First-principles data

RhTe2 [C2/m] | DFT (r2SCAN) | ρ(300 K) for 8 nm × 8 nm wire from r2SCAN: 59.0 micro-ohm cm